the reaction HfCpNCl* → HfCpN* + Cl* on Hf/N-terminated HfN(100) / rev-vdW-DF2 / transition-state Hf–Cl bond length for the bond being broken: 3.44 Å / rigid-slab imaginary frequency at the first-order saddle point, given as a positive number: 65 cm-1 / net Bader charge of the adsorbate at the transition state: -1.15 e / change in forward activation energy on including zero-point energy: -0.01 eV